Simulation summary

When Ge on Al's site next to Zr on Al's site in wurtzite AlN (P63mc) (charge +1, spin 1/2, about Cs symmetry, nucleus: Al with 4 N at 1.85 to 1.90 Å, 3.2 Å from the atom with the most spin, mean of 2 alike) is calculated with DD-PBE0 on HSE06 geometries (remark: this charge is never the stable one; the isotropic part lacks core polarization), the ²⁷Al Fermi contact coupling A_iso is 11.1 MHz and the ²⁷Al anisotropic hyperfine constant b (A∥ = a + 2b) is 1.00 MHz.
When a Mg_Al center in θ-Al₂O₃ (charge +1, spin 1, on the Al site with 6 O at a mean 1.93 Å, about Cs symmetry, nucleus: Al with 4 O at 1.73 to 1.83 Å, 1.83 Å from the atom with the most spin, mean of 2 alike) is calculated with DD-PBE0 on HSE06 geometries (remark: the isotropic part lacks core polarization), the ²⁷Al Fermi contact coupling A_iso is -11.7 MHz and the ²⁷Al anisotropic hyperfine constant b (A∥ = a + 2b) is 0.68 MHz.